First-principles data

Within HSE06@PBE, an atomically thin sheet of monoclinic ZrSn2S6 (C2/m, #12) (2-layer slab) is found to have an electron affinity of 5.36 eV.
rutile vanadium dioxide(100) (d_slab = 11.3 Å) was studied in GGA-PBE, where its net magnetic moment equals 0.33 μB per atom.